First-principles data

K2Se [I4/mmm], under +1.5% of biaxial strain in the (001) plane
functional: r2SCAN+D3(BJ)
calculated widest DOS gap near the Fermi level EF: 2.538 eV
calculated energy gap between occupied and unoccupied states: 2.538 eV